DFT results

low-density amorphous SiO2, one triplet O2 molecule, diffusion bottleneck in a single cell, Si8O8 ring, centred 2.37 Å from the closest atom of the pristine glass, closest O···O contact 2.59 Å | PBE0-D3(BJ) on r²SCAN+rVV10 geometries (remark: not checked against measurements; the glass is a bond-switching model; the search can miss sites where the gas takes an electron or reacts) | energy barrier for permeation from the gas phase to the highest saddle point on the most favourable path through the glass 0.43 eV | percolation barrier for diffusion through the glass, measured from the deepest site 0.63 eV